Calculated properties

We ran HSE06 on a complex of an Al atom occupying a B lattice site and antisite B on the N sublattice in hexagonal boron nitride (at the measured lattice, charge +1, spin 1/2, about Cs symmetry, nucleus: N with 3 B at 1.45 Å, 3.13 Å from the atom with the most spin) and found that its isotropic part of the nitrogen-14 hyperfine tensor is 2.37 MHz, its nitrogen-14 anisotropic hyperfine parameter (A∥ − a)/2 is 0.84 MHz, its ¹⁴N quadrupole coupling constant e²qQ/h is 0.13 MHz, its EFG asymmetry parameter η is 0.09, its spin density integrated over the atom's Voronoi cell is 0.015 electrons and its s-orbital spin population in the atom's PAW sphere is 0.001 electrons.
When a single Co adatom on Co(0001) with a 3:1 Co:Sb mixed surface layer is calculated with transition-state theory on RPBE (remark: not checked against measurements; the adatom is metastable, as it's lower once it enters or rearranges the surface; the added element's arrangement is assumed), the per-path rate constant for hopping in the lowest-barrier direction at 25 °C is 48000 s⁻¹, the per-path rate constant for hopping in the lowest-barrier direction at 100 °C is 1.7e+06 s⁻¹, the per-path rate constant for hopping in the lowest-barrier direction at 250 °C is 9.6e+07 s⁻¹ and the per-path rate constant for hopping in the lowest-barrier direction at 400 °C is 9.1e+08 s⁻¹.
When gaseous XeF3 (name: xenon trifluoride) is calculated with binary-encounter-Bethe (BEB) theory on G0W0 levels//ωB97X-D3(BJ) (remark: not checked against measurements), the total ionization cross section at an incident electron energy of 200 eV is 7.15 Å², the total ionization cross section at an incident electron energy of 500 eV is 4.57 Å² and the total ionization cross section at an incident electron energy of 1000 eV is 2.87 Å².
When a Zn atom (with a share of the trapped electrons; neighbours O at 1.96, 2.00 and 2.09 Å; nearest metal Ga at 2.45 Å; 3.05 Å from the defect) at interstitial H (charge -1; as a hydroxyl; nearest metals Ga at 2.3 Å, Ga at 2.6 Å, Ga at 2.7 Å, Zn at 3.0 Å and Ga at 3.2 Å) in amorphous gallium-zinc oxide (5:1 Ga:Zn) is calculated with LAK on r2SCAN geometries (remark: such values missed their lab check; a learned potential made the glass; metals trap two of the electrons; includes a lasting rearrangement of the glass), the ⁶⁷Zn quadrupolar coupling constant C_Q is 20.3 MHz and the EFG asymmetry parameter η is 0.64.
When the reaction H* + H* → H2(g) (recombinative desorption) at two bonded surface atoms (Ga-H and As-H) on biaxially strained GaAs(110) (−3.0% in plane, otherwise clean) (1.27 nm² supercell) is calculated with transition-state theory on ωB97M-V//r2SCAN+rVV10 (remark: r2SCAN+rVV10 missed its lab check on barriers; a higher saddle may lie on the way), the base-10 logarithm of the barrier-crossing rate constant in s⁻¹ at 400 °C is 1.7, the base-10 logarithm of the barrier-crossing rate constant in s⁻¹ at 550 °C is 3.8 and the base-10 logarithm of the barrier-crossing rate constant in s⁻¹ at 700 °C is 5.2.
We ran r2SCAN on an O atom (bonded to 2 In and 2 Ga; 2.93 Å from the defect) at interstitial H (charge +1; as a hydroxyl; nearest metals Ga at 2.5 Å, Ga at 2.5 Å, Ga at 3.3 Å, Zn at 3.4 Å and Ga at 3.5 Å) in non-crystalline In–Ga–Zn oxide with [In]:[Ga]:[Zn] = 1:3:2 (remark: such values missed their lab check; a learned potential made the glass) and found that its ¹⁷O QCC (C_Q) is 0.91 MHz and its EFG asymmetry parameter η is 0.63.
When the reaction Cl* + H* → HCl(g) (recombinative desorption) at two top atoms that face each other across a trough (Ga-Cl and N-H) on otherwise adsorbate-free GaN(10-10) surface (1.32 nm² supercell) is calculated with HSE06-D3(BJ)//r2SCAN+rVV10 (remark: not checked against measurements), the ΔE to the non-interacting products (reaction energy) is 2.95 eV.
When Si on Al's site in Ga7AlAs8 (F-43m) (an ordered alloy) is calculated with HSE06 + a hydrogenic model with r2SCAN's band mass (remark: spin-orbit coupling matters here, and is left out; this method missed its lab check), the (+/0) donor level above the valence band is 1.48 eV and the (+/0) donor level below the conduction band is 0.00 eV.
When Ge-Ge bond breaking in GeH-Ge by HF2⁻ in water, corner site, ten-atom Ge cage with H termination, (111)-face cluster model (1 M etchant, +3 explicit H2O, direct reaction, no adduct formed) is calculated with LC-ωPBE-D3(BJ)/SMD//B3LYP-D4 (remark: this method missed its lab check; no saddle was found, so a constrained structure stands in for it), the ΔG_TS1 relative to infinitely separated reactants (Ge-F made, Ge-Ge broken, 2 H transferred), 25 °C is 180.8 kJ mol⁻¹.
We ran r2SCAN+rVV10 on polar Pca2₁ Hf0.5Zr0.5O2 containing Er on 6.25% of cation sites together with compensating O-site vacancies on 1.56% of O sites ((001) layer under equibiaxial strain of 0%, one Hf15Zr15Er2O63 special quasi-random cell, domain-wall-free switching with interchange of spacer and polar sublayers) (remark: not checked against measurements) and found that its polarisation switching barrier is 50.4 meV per formula unit, its ΔE(reversed − initial), same dopant site occupancy is 16.2 meV per formula unit and its spontaneous polarisation along c, taken as half the switched charge is 48.9 μC cm⁻².
We ran DD-PBE0 on HSE06 geometries on a complex of a Ti atom occupying a Hf lattice site and an Y atom occupying a Hf lattice site in hafnon (hafnium orthosilicate) (charge 0, spin 1/2, about C1 symmetry, nucleus: Ti with 8 O at 1.96 to 2.57 Å, part of the defect, 2.18 Å from the atom with the most spin) and found that its spin density integrated over the atom's Voronoi cell is -0.024 electrons.
We ran rev-vdW-DF2 on the reaction (CH3)2NNH2* → CH3N(CH2)NH2* + H* on Ru(0001) precovered with 2.9 CH2CHCH2 per nm² (1.02 nm² cell) and found that its length of the breaking C-H bond in the transition state is 1.43 Å, its ν‡ (magnitude of the imaginary frequency, fixed slab) is 946 cm-1, its net charge on the adsorbate at the saddle point (Bader partitioning) is -0.02 e and its zero-point energy correction to the forward activation energy is -0.14 eV.
We ran HSE06 on a complex of a C atom occupying a Si lattice site and a Ti atom occupying a Si lattice site in β-silicon nitride (P63/m) (net spin moment: 1 μB for charge +1, 0 μB for charge 0, metastable defect configuration for charge +1) (remark: such energies were too low in their lab check) and found that its vertical emission energy for recombination of a conduction band electron with the defect in charge state +1 is 4.87 eV and its vertical excitation energy from the VBM to the defect level, initial charge state +1 is 0.90 eV.
When a complex of a Zn atom occupying an In lattice site and an interstitial H atom in bixbyite indium sesquioxide (6-fold O-coordinated In site, mean distance 2.19 Å, total magnetic moment 1 μB for q = +1 and 0 μB for q = 0, metastable configuration for q = +1) is calculated with HSE06 (remark: from an extrapolated curve; such barriers missed their lab check, and real ones can be far lower), the Marcus-theory energy barrier to electron capture, initial charge +1 is 1.41 eV.
We ran LDA on PBEsol geometries on randomly distributed Ag_Co substitutional defects in cubic cobalt disilicide (CoSi2) (Fm-3m) (12.1 defects per 100 lattice sites, i.e. 36% of the Co sublattice) and found that its N(EF) is 0.29 states/(eV atom).
We ran RPBE//rev-vdW-DF2 on the surface reaction MoF5_ads → MoF4_ads + F_ads on Mo(110) with 3.6 × 10¹⁴ cm⁻² of preadsorbed C2H5 (supercell area of 1.12 nm²) and found that its Ea,app (from the gas-phase reactant) is -1.89 eV.
We ran r2SCAN molecular dynamics on the recoil ejection of HfF from the surface of reconstruction of clean monoclinic HfO2(001) in which 2 F were then put in place of O at 0.9 per nm² (outward-normal kick to the whole HfF group incl. shared ligands, 5 Hf-O and 1 F-Hf bonds to the surface, Hf 1.20 Å below the highest atom, 1.06 nm² cell, 0 K) (remark: not checked against measurements; may be off, as the trajectory didn't conserve energy well; a weaker kick sends it skimming sideways, and might free it in the end; the threshold for a recoil of one of its atoms alone could be quite different) and found that its threshold energy for recoil ejection of Hf in the form of HfFO2 is 18.6 eV.
When Zn and Ge co-doped wurtzite GaN (12.5% and 12.5% of cation sites, respectively) (zero pressure, one Ga36Zn6Ge6N48 SQS) is calculated with r2SCAN+rVV10 (remark: not checked against measurements), the static dielectric constant perpendicular to c at fixed strain is 10.07 and the static dielectric constant parallel to c at constant strain, ε∥^S is 11.12.
We ran rev-vdW-DF2//r2SCAN+rVV10 on MoCl5 adsorbed on H-terminated 4H-SiC(0001), with one H on each top Si atom (intact molecule, surface coverage 1.02 nm^-2) (remark: not checked against measurements; the gap nearly closes, so it's sensitive to the cell and method) and found that its adsorption energy, negative when adsorption is favourable is -0.35 eV.
When Ca on Ga's site next to a vacancy of Ga in β-Ga2O3 (C2/m) (on the Ga site with 4 O neighbours at a mean 1.84 Å and the Ga site with 6 O neighbours at a mean 2.00 Å, net spin 2 μB at charge +2 and 1 μB at charge +1, in a metastable form at charge +2 and +1) is calculated with HSE06 (remark: one charge is never the lowest (negative U); the same atoms are lower as another defect; may be a broken-symmetry spin state; such values missed their lab check), the effective phonon energy at charge +2, +2/+1 configuration coordinate is 35 meV, the ΔE_rel at q = +1, initial geometry q = +2 is 1.35 eV, the Huang–Rhys S of the final charge state +1 after a vertical transition at the geometry of charge state +2 is 33 and the effective phonon energy at charge +1, +2/+1 configuration coordinate is 36 meV.
When gaseous AlCl2(dmp) (name: dichloro(3-dimethylaminopropyl)aluminium) is calculated with G0W0@ωB97X-D3(BJ)//ωB97X-D3(BJ) (remark: not checked against measurements), the binding energy of occupied level 8, counted from the highest, with levels of like energy grouped is 12.6 eV, the binding energy of occupied level 9, counted from the highest, with levels of like energy grouped is 13.5 eV, the binding energy of occupied level 10, counted from the highest, with levels of like energy grouped is 13.8 eV, the binding energy of occupied level 11, counted from the highest, with levels of like energy grouped is 14.1 eV, the binding energy of occupied level 12, counted from the highest, with levels of like energy grouped is 14.3 eV and the binding energy of occupied level 13, counted from the highest, with levels of like energy grouped is 15.1 eV.
When cyclo[CCHCHCHCH]_ads → cyclo[CCCHCHCH]_ads + H_ads at the Hf/N-terminated HfN(100) surface is calculated with rev-vdW-DF2, the length of the breaking C-H bond in the transition state is 1.71 Å, the ν‡ (magnitude of the imaginary frequency, fixed slab) is 962 cm-1, the net charge on the adsorbate at the saddle point (Bader partitioning) is -1.76 e and the zero-point energy correction to the forward activation energy is -0.14 eV.
When the decomposition SiCl3OH* → SiCl3* + OH* on MoSi2(110) (tetragonal, Mo/Si-terminated) is calculated with optB88-vdW//rev-vdW-DF2 (remark: not checked against measurements), the ΔrE for separately adsorbed species is 0.22 eV.
When the third intermediate in the aqueous cleavage of the Ge-N bond of GeF3-NH2 (a cluster model of the oxidised surface of a nitride of Ge) by H2O2 (keeping its O-O bond) (3 further explicit waters, etchant at 1 mol/L, associative path; at this point: adduct) is calculated with ωB97M-V/SMD//B3LYP-D4, the Ge–N(leaving group) Wiberg bond index is 0.55, the IAO charge on the central Ge atom is 1.86 e, the IAO charge on the leaving N is -0.75 e and the WBI of the newly formed Ge–O bond is 0.71.